First-principles data

Zn$_4$Cd$_3$SSe$_6$ (Cm, monoclinic) was studied in CAM-B3LYP, where its computed minimum direct energy gap equals 4.583 eV.